Simulation summary

When the etch step (*O)2SiCl2 + HCl(g) → (*O)SiCl3 + *OH (HCl breaking the Si-O back bond; once the site has reacted with 1 HCl) on α-cristobalite SiO$_{2}$(101) surface with a coverage of 4.9 Cl/nm² (1.63 nm² cell) is calculated with r2SCAN+rVV10 (remark: charges from the smooth valence density), the QTAIM charge of the reacting Si atom in the transition state is 3.01 e, the QTAIM charge of the reacting O atom in the transition state is -1.54 e, the QTAIM charge of the reacting Cl atom in the transition state is -0.66 e and the QTAIM charge of the reacting H atom in the transition state is 0.63 e.